Simulation summary

Crystal; Space group; System; Method; Remark; EA [eV]
MgIn2Se4; I-42m; (101) surface, 5.2 Å film; r²SCAN; -; 4.69
(110) SrPS4 surface; P-1; film 10.8 angstroms in thickness; r²SCAN; -; 3.66
In3SeF7; P3m1; two-dimensional (2D) nanosheet, 2L; rVV10; doubtful; 4.96
(010) In5As2Sb3 surface; Imm2; film 11.2 angstroms in thickness; HISS; -; 4.10
(010) CsMgInAs2 surface; C2/m; film 4.4 angstroms in thickness; N12-SX; -; 2.23
GaAl4N5; I4/m; (110) surface, 18.3 Å film; GGA-PBEsol; -; 2.70
(010) InAl2NAs2 surface; Cm; film 3.7 angstroms in thickness; r²SCAN+D3(BJ); -; 3.72
BaCdBiF; -; (100) thin film, roughly 9 angstroms thick, using the ordered phase's crystallographic axes; GGA-PBEsol; -; 2.47